Calculations on W3Ge2Si4 [C2/m] with DFT-PBEsol yield a DOS within ~0.4 eV of E_F of 0.168 states/eV per atom.

With DFT-PBE, we obtain for HfTiNbN3 [I4mm] a DOS within ~0.4 eV of E_F of 0.354 states/eV per atom.